| compound | symmetry | case | experiment | theory | remark | result |
|---|---|---|---|---|---|---|
| gas-phase reaction Zn(NMe2) → Zn + NMe2 | - | - | - | a collision-limit estimate on CCSD(T)//PBE0-D3(BJ) | not checked against measurements | upper bound on log10(k∞/s⁻¹) at 200 °C 10.2; upper bound on log10(k∞/s⁻¹) at 300 °C 11.1; upper bound on log10(k∞/s⁻¹) at 400 °C 11.8 |
| gas-phase reaction MoO2(acac)2 → MoO2(acac) + acac | - | acac: acetylacetonato | - | a collision-limit estimate on ωB97M(2)//PBE0-D3(BJ) | not checked against measurements | upper bound on log10(k∞/s⁻¹) at 200 °C -14.8; upper bound on log10(k∞/s⁻¹) at 300 °C -8.5; upper bound on log10(k∞/s⁻¹) at 400 °C -4.1 |
| baddeleyite-type hafnium(IV) oxide | - | defect pair of substitutional N on the O site and substitutional Y on the Hf site, charge +4, at a 3-fold site of O, C1 symmetry, local vibrational mode: the 2nd highest of 3, mainly a stretch of O-N | - | DFT-r2SCAN | - | KE(defect N)/KE(mode) 0.62; normalized kinetic energy distribution (KED) weight in the mode for a neighboring O atom 1.28 Å away from the defect's N 0.35 |
| NiH | Fm-3m | - | a = 3.74 Å (NaCl type) | DFT-PBEsol | - | lattice parameter a 3.671 Å |
| Mo_2 cluster adsorbed on the α-cristobalite SiO2(101) surface at a coverage of 4.9 single silanols/nm² | - | most favorable adsorption geometry found, cluster unreacted with the surface | - | DFT-PBEsol | the same calculation in r2SCAN+rVV10 missed its lab check; rests on an intact structure that is metastable against reacting with the surface | binding energy per atom relative to isolated adatoms (positive = bound) 2.51 eV; E_(N−1) + E_1 − E_N (adsorbed clusters and isolated adatom) 5.01 eV; formation energy per atom relative to the bulk metal 4.31 eV; cohesive energy per atom of the adsorbed cluster, including its bonding to the surface, vs. free atoms (positive = bound) 2.81 eV |
| P42/nmc tetragonal ZrO2, Bi on 12.5% of cation sites, compensating O vacancies on 3.12% of O sites | - | unstressed, disorder represented by a single Zr28Bi4O62 quasirandom cell | - | DFT-r2SCAN | the same calculation in r2SCAN+rVV10 missed its lab check; the tetragonal cell is distorted, and is tetragonal only on average | one third of the trace of the static dielectric tensor at fixed strain 46.9; minimum principal value of the static relative permittivity tensor at fixed strain 24.3; middle eigenvalue of the static dielectric tensor at fixed strain 46.6; largest eigenvalue of the static dielectric tensor at fixed strain 69.8 |
| the gas-phase dissociation Mo(allyl)(CO) → Mo(allyl) + CO | - | - | - | PBE0-D3(BJ)//ωB97X-D3(BJ) | not checked against measurements; a ground state's spin is unsure | D_0 1.72 eV |
| Al3Hf | No. 139 | interstitial Al, tetragonal D0_22-ordered, space group I4/mmm (No. 139) | - | DFT-r2SCAN | this method missed its lab check on diffusion in compounds | E_m in the basal plane 1.18 eV; basal-plane diffusion activation energy Q, E_f + E_m, stoichiometric composition at 300 °C 2.15 eV; c-axis migration barrier 1.39 eV; activation energy for diffusion along c (formation + migration), stoichiometric crystal at 300 °C 2.36 eV |
| reaction 11/2 AlH3(N(CH3)3)(g) + TaCl5(g) → Al3Ta(s) + 5/2 AlHCl2(g) + 11/2 N(CH3)3(g) + 7 H2(g) | - | - | - | optB88-vdW//rev-vdW-DF2 | this method missed its lab check, putting depositions too far uphill | electronic energy change of the reaction, ΔE -0.50 eV; thermodynamic driving force as ΔG of reaction at 200 °C, each gas at 1 bar -5.95 eV; thermodynamic driving force as ΔG of reaction at 300 °C, each gas at 1 bar -7.00 eV; thermodynamic driving force as ΔG of reaction at 400 °C, each gas at 1 bar -8.06 eV |
| Cl-covered Si0.5Ge0.5(100) surface (2×1, 1 Cl on each dimer atom) | - | etch step (*Ge)2SiCl2 + HCl(g) → (*Ge)SiCl3 + *GeH (HCl breaking the Si-Ge back bond; once the site has reacted with 1 HCl), reacting Si: initial d(Si-Cl) = 2.05, 2.07 Å, d(Si-Ge) = 2.40, 2.41 Å, 2.41 Å bond broken, 1.22 nm² supercell | - | HSE06-D3(BJ)//r²SCAN+rVV10 | not checked against measurements; includes the strain of a crowded layer; one random arrangement of the alloy | initial-state adsorption energy E_ad (negative for binding) -0.18 eV; E(product) − E(separated reactants) at the best site found -0.45 eV |
| hydroxylated α-Al2O3(0001) (15.3 nm⁻² bridging OH) with 0.7 nm⁻² adsorbed HF | - | reaction HF(g) → HF(surface, split or whole), surface unit cell of 1.37 nm² | - | r²SCAN+rVV10 | not checked against measurements; a rebuilt layer, which a real surface needn't reach | mean differential reaction energy over the range from zero to this coverage -1.37 eV |
| gaseous BiCl3 | - | name: bismuth trichloride | - | ωB97M-V//ωB97X-D3(BJ) | - | contribution of bismuth 6p atomic orbitals to the molecular orbital holding the excess electron in the relaxed anion 77 %; contribution of chlorine 3p atomic orbitals to the molecular orbital holding the excess electron in the relaxed anion 20 %; excess-electron orbital RMS radius (optimised anion) 2.0 Å |
| bare Ru(0001) | - | reaction Ru(tmm)(CO)3 → Ru(tmm)(CO)2* + CO* (Ru(tmm)(CO)3 = tricarbonyl(trimethylenemethane)ruthenium) at a full inhibitor layer of (dimethylamino)trimethylsilane (bound by SiMe3(NMe2) → SiC5H14N* + ½ H2; 1.9 per nm²), less one molecule per cell,, 1.57 nm² cell | - | rev-vdW-DF2//r²SCAN+rVV10 | not checked against measurements | adsorbed-product state energy with respect to the isolated reactants -2.98 eV |
| 2-atom W cluster on CH3-terminated Si(111), with one CH3 per top-layer Si atom | - | lowest in energy among the flat-lying isomers | - | r²SCAN+rVV10 | - | shortest W-W internuclear distance in the cluster 2.11 Å; shortest bond length to surface H 2.42 Å; Q_Bader of the cluster 0.07 e; cluster net spin magnetic moment from Hirshfeld analysis 0.1 μB; adhesion energy relative to the free cluster frozen in its supported geometry (positive = bound) 0.50 eV |
| Mo(110) (clean surface) | - | reaction [C2H5O]* + Mo(CO)6 → [C2H5O]Mo(CO)5* + CO at a full inhibitor layer of ethanol (bound by EtOH → C2H5O* + ½ H2; 5.9 per nm²), less one molecule per cell,, lateral cell area 1.54 nm², under 10 Pa of gas | - | transition-state theory on r²SCAN+rVV10 | not checked against measurements; a structure isn't fully relaxed; an upper limit; from a constrained structure, not a true saddle; other bonds change too; the final products' energy is unknown; the reference layer relaxed to a lower form; the true top may be higher; with estimated vibrations | log10 of the site-normalised net rate (s⁻¹) at 150 °C, parallel reactions not considered -39.0; log10 of the site-normalised net rate (s⁻¹) at 250 °C, parallel reactions not considered -29.1; log10 of the site-normalised net rate (s⁻¹) at 350 °C, parallel reactions not considered -22.3 |
| aqueous cleavage of the Si-N bond of Si(NHSiH3)2(OH)-NHSiH3 (a cluster model of silicon nitride) by water (helped by NH4⁺) | - | with 3 extra explicit water molecules and 1 M etchant, via an associative route | - | ωB97M-V/SMD//B3LYP-D4 | this method missed its lab check | complexation free energy at 25 °C (reactant complex minus separated reactants) 24.5 kJ/mol; G_rel of the Si–O bond-forming, H-transfer transition state TS1 (25 °C, zero at separated reactants) 84.9 kJ/mol; Gibbs free energy of the first intermediate (adduct) relative to the separated reactants at 25 °C 38.8 kJ/mol; free energy of intermediate 2 (an adduct) with respect to the isolated reactants at 25 °C 36.6 kJ/mol; G(product complex) − G(separated reactants) at 25 °C -7.2 kJ/mol |
| gaseous GeH2FCl⁻ | - | doublet, anion of: chlorofluorogermane | - | ωB97X-D3(BJ) | - | energy of zero-point vibrations 0.465 eV; lowest harmonic vibrational wavenumber 134 cm-1; max. harmonic vib. freq. 2054 cm-1 |
| m-zirconium(IV) oxide | - | - | - | RPBE//rev-vdW-DF2 | not checked against measurements | Gibbs free energy of formation at 200 °C from solid Zr and O2 gas at 1 bar (harmonic approximation) -2.895 eV per atom; Gibbs free energy of formation at 300 °C from solid Zr and O2 gas at 1 bar (harmonic approximation) -2.830 eV per atom; Gibbs free energy of formation at 400 °C from solid Zr and O2 gas at 1 bar (harmonic approximation) -2.767 eV per atom |
| bare Ge(100), with buckled dimers (p(2×2)) | - | reaction Ge2H6 → GeH3* + GeH3*, 1.28 nm² cell, gas at 10 Pa | - | transition-state theory on HSE06-D3(BJ)//r²SCAN+rVV10 | r2SCAN+rVV10 missed its lab check on sticking probabilities; a lower path may exist; other bonds change too; the product can fall back, so it assumes a further step that takes 1 s; with estimated vibrations | log10 of the site-normalised net rate (s⁻¹) at 150 °C, parallel reactions not considered -3.3; log10 of the site-normalised net rate (s⁻¹) at 250 °C, parallel reactions not considered -4.8; log10 of the site-normalised net rate (s⁻¹) at 350 °C, parallel reactions not considered -5.8; log10 of the site-normalised net rate (s⁻¹) at 450 °C, parallel reactions not considered -6.5 |
| a-InGaZnO4 (cooling rate 270 K/ps) | - | O atom (neighbours Zn at 1.89 Å (which has 4 O), Zn at 1.97 Å (5 O), In at 2.09 Å (6 O)), defect-free, melt-quenched sample 2 | - | DFT-r2SCAN | not checked against measurements; a learned potential made the glass | O 1s BE shift (initial state only) vs. mean O BE of the defect-free film -0.46 eV |
| scandium trialuminide (Al3Sc) | No. 221 | (111) superlattice intrinsic stacking fault, displaced by 1/3[-1-12], at an equibiaxial in-plane strain of 2% in compression | - | DFT-r2SCAN | rough | expansion normal to the fault plane -0.03 Å |
| amorphous TiO2 surface bearing 4.1 OH groups per nm² | - | reaction O-[C6H11]* + MoO2Cl2 → O-MoOCl2(O[C6H11])* at a full inhibitor layer of 3-hexyne (bound by hexyne + H* → C6H11*; 2.7 per nm²), 1.46 nm² surface unit cell | - | r²SCAN+rVV10 | not checked against measurements; one patch of a glass that a learned potential made | adsorbed-product state energy with respect to the isolated reactants -0.59 eV |
| the aqueous cleavage of the Si-O bond of Si(OH)3-OHf(OH)3 (a cluster model of a silicate of Hf) by acid hydrolysis with H3O⁺ | - | 3 further explicit waters, etchant at 1 mol/L, associative path | - | ωB97M-V/SMD//B3LYP-D4 | this method missed its lab check; the metal has fewer neighbors than in many solids, so may react far more easily than its film; the metal may hold too few waters; forms with a further bridge, which can be much lower, were left out | ΔE‡_elec(gas) contribution to ΔG‡ (25 °C) 70.9 kJ/mol; implicit solvation contribution to the free energy barrier at 25 °C 2.2 kJ/mol; zero-point component ΔE_ZPE of the Gibbs activation energy at 25 °C -1.7 kJ/mol; thermal enthalpy term in the activation free energy at 25 °C -3.3 kJ/mol; ΔG‡ − ΔH‡ at 25 °C (entropic term, −TΔS‡) 6.9 kJ/mol |
| gas-phase dissociation GeH3Me → GeH2Me + H | - | - | - | B2GP-PLYP-D3(BJ)//ωB97X-D3(BJ) | not checked against measurements | D_0 3.54 eV |
| elementary step SiClOCH(CH2N(CH3)2)(CH3)* → SiOCH(CH2N(CH3)2)(CH3)* + Cl* on the nickel-terminated (100) surface of δ-Ni2Si (lattice parameters b < a < c) | - | - | - | harmonic transition-state theory on r²SCAN+rVV10//rev-vdW-DF2 | the same calculation in rev-vdW-DF2 missed its lab check on barriers; the barrier may be far too high, as the path may not begin at the reactant's lowest pose | log10(k_f/s⁻¹) at 200 °C 8.4; log10(k_f/s⁻¹) at 300 °C 9.1; log10(k_f/s⁻¹) at 400 °C 9.7; lg(k_rev/s⁻¹) at 300 °C, site-normalised, unit coverages 7.8 |
| amorphous 1:1:2 indium-gallium-zinc oxide | - | O atom (bonded to 1 In, 1 Ga and 1 Zn; 2.66 Å from the defect) at an O vacancy holding one H (charge -1; as H on metal; the missing O was bonded to 2 In and 2 Zn; nearest metals In at 1.7 Å, Zn at 1.9 Å, Zn at 2.0 Å, Zn at 2.6 Å and Zn at 3.3 Å) | - | DFT-r2SCAN | not checked against measurements; a learned potential made the glass; it may ionize in a larger cell; metals trap two of the electrons, and in HSE06 such forms are almost never as stable as charge +1; includes a lasting rearrangement of the glass; without the cell's charged background, about 0.2 eV higher per unit of positive charge; with the core hole its sign may differ | O 1s BE shift (initial state only) vs. mean O BE of the defect-free film 0.31 eV; O 1s BE shift (initial state only, same atom, defective minus pristine) -0.05 eV |
| aqueous conversion of [In(C6H4O2)2(H2O)2]⁻ (octahedral, singlet, ligand bound by 4 phenolic O) to [In(C6H4O2)2(H2O)]⁻ (square pyramidal, singlet, ligand bound by 4 phenolic O) | - | balanced by liquid water; ligand, in any protonation state: catecholate | - | r²SCAN-D4/SMD//B3LYP-D4 with no outer waters | not checked against measurements | standard-state Gibbs free energy change (25 °C) 10.7 kJ/mol |
| the gas-phase dissociative electron attachment e⁻ + GeMeF → GeF⁻ + CH3 | - | - | - | ωB97M-V//ωB97X-D3(BJ) | not checked against measurements | minimum energy thermochemically required for the reaction at 0 K 1.88 eV |
| gas-phase reaction Ta(nPr)Cl4 → TaHCl4 + propene | - | - | - | transition-state theory on r²SCAN-D4//PBE0-D3(BJ) | not checked against measurements; the saddle lies below the separated products | log10 of the high-pressure-limit rate constant in s⁻¹ at 200 °C 2.7; log10 of the high-pressure-limit rate constant in s⁻¹ at 300 °C 4.6; log10 of the high-pressure-limit rate constant in s⁻¹ at 400 °C 6.0 |
| amorphous 1:3:2 indium-gallium-zinc oxide | - | O atom (bonded to 1 Ga and 2 Zn; 1.78 Å from the defect) at interstitial H (charge +1; as a hydroxyl; nearest metals Ga at 2.4 Å, Zn at 2.6 Å, In at 2.6 Å, Ga at 2.7 Å and Zn at 2.9 Å) | - | DFT-r2SCAN | such values missed their lab check; a learned potential made the glass | ¹⁷O C_Q -3.47 MHz; quadrupole asymmetry parameter η 0.89 |
| formation of MoF3* and NH2* from Mo(NH2)F3* on the Mo/N-terminated (001) facet of β-phase Mo2N | - | - | - | optB88-vdW//rev-vdW-DF2 | this method puts whole depositions too far uphill | reaction energy relative to isolated adsorbed species, without coadsorbate interactions 0.72 eV |
| amorphous indium gallium zinc oxide (In:Ga:Zn = 3:1:2 in atomic ratio) with interstitial hydrogen | - | mean over 10 sites with 1 In + 1 Zn around the site, Fermi level at the conduction band minimum, against ½H2 | - | DFT-HSE06 | a learned potential made the glass; not checked against measurements | E_f (q = -1, hydride only at q = -1) 1.30 eV |